First-principles data

At the PET-MAD-S 1.6 (machine-learned potential) level, SrMg₂PbGe (space group I4mm, #107) (remark: without LO-TO splitting) shows a highest Γ-point phonon frequency of 267 cm-1. According to PET-OMat-S (machine-learned potential), Ta₄MgC₂As (space group P6̄m2, #187) has a min. optical phonon freq. at Γ (imag. as negative) of 60.82 cm-1.